Simulation summary

Crystal & Symmetry & Case & Theory & Remark & Result \\
\hline
TaBr$_{4}$ adsorbate on TaSi$_{2}$(10-12), Si-terminated & - & - & optB88-vdW//rev-vdW-DF2 & the same calculation in rev-vdW-DF2 missed its lab check on binding energies & harmonic Gibbs free energy of adsorption at 10 Pa and 200 °C -1.44 eV; harmonic Gibbs free energy of adsorption at 10 Pa and 300 °C -1.15 eV; harmonic Gibbs free energy of adsorption at 10 Pa and 400 °C -0.86 eV \\
cubic Al$_{3}$Sc (scandium trialuminide) & Pm-3m & chromium at the aluminum position, Δμ$_{i}$ ≤ 0 and vacancy E$_{f}$ ≥ 0 as the only bounds on the rich limits, no limits from other compounds & RPBE on r2SCAN geometries & not checked against measurements & E$_{sol}$(Cr), Al-rich, μ_Cr = E$_{bulk}$(Cr) 0.83 eV; E$_{sol}$(Cr), Sc-rich, μ_Cr = E$_{bulk}$(Cr) 0.25 eV \\
O vacancy near the interface between monoclinic HfO$_{2}$(001) and amorphous SiO$_{2}$, HfO$_{2}$ on top & - & site 1.7 Å inside monoclinic HfO$_{2}$, counted from interface 2, coordinated to 3 Hf & HISS & one site in one model; not converged with the cell's size; the same calculation in HSE06 missed its lab check & defect level (+2/+1) measured from the valence band edge of monoclinic HfO$_{2}$ 4.76 eV \\
β-Si$_{3}$N$_{4}$ (0001) facet functionalized with NH$_{2}$ at 6.0/nm² and NH at 6.0/nm² & - & Hf atom (in C6H16HfN2; bonded to 2 N, and to 3 N of the surface) of the adsorbed product of the step N-H* + N-Hf(NEtMe)3* → (N)2Hf(NEtMe)2* + HNEtMe (earlier: Hf(NEtMe)4 binds at N-H and loses NEtMe as HNEtMe), adsorbate coverage of 0.67 per nm² & r2SCAN+rVV10 & the product may have lower forms & shortest Hf-N bond distance 2.05 Å; length of the longest hafnium–nitrogen bond 2.06 Å; shortest adsorbate–surface Hf–N distance 2.10 Å; length of the longest bond from hafnium to surface nitrogen 2.49 Å; vertical distance above the highest heavy atom of the adsorbate-free surface 1.1 Å \\
AB-type thermal ALD process for Mo$_{3}$Si on Si-terminated Mo$_{3}$Si(110) (A = Mo(N(CH$_{3}$)$_{2}$)4, B = SiH$_{3}$N(CH$_{3}$)$_{2}$) & - & doses: 10 Pa for 2 s then 100 Pa for 10 s, with 5 s purges & a mean-field microkinetic model on optB88-vdW//rev-vdW-DF2 (worse than guessing on published processes) & this model missed its lab check; growth from the precursor alone may be false; the model has no sink for the precursor's carbon, so any that stays limits growth; saturation is unsure, as dense layers rebuild the surface; self-limited growth, off the film's composition, with solid C favoured; the precursor alone deposits more if its residues can form a compound; growth that counts as self-limited may still rise with the dose & net Mo deposition per ALD cycle at 300 °C 0.27 atoms/nm²; net Si deposition per ALD cycle at 300 °C 0.53 atoms/nm² \\
gas-phase dissociation Ir(C5Me5)(CO)⁺ → Ir(C5Me5)⁺ + CO & - & - & ωB97M-V//ωB97X-D3(BJ) & not checked against measurements & fragmentation energy at 0 K 2.32 eV \\
gas-phase electron-impact dissociative ionization Co(CO)(NO)(PH3) + e⁻ → CO⁺ + Co(NO)(PH3) + 2e⁻ & - & - & CCSD(T)//ωB97X-D3(BJ) & not checked against measurements; some of this molecule's thresholds have a large triples correction & 0 K thermochemical limit for the reaction 15.81 eV \\
silicon-doped InAs (F-43m) with a dopant concentration of 2.8×10²⁰ atoms/cm³ (1.56% of the indium replaced) & - & periodically repeated neutral impurity, at the pure host's r2SCAN+rVV10 lattice constants, SOC not included & TASK on r2SCAN geometries & not checked against measurements & M$_{rms}$·V$_{cell}$ for dopant scattering of electrons (q = 0.45 Å⁻¹, states 1.25 eV from E$_{c}$) 200 eV Å³ \\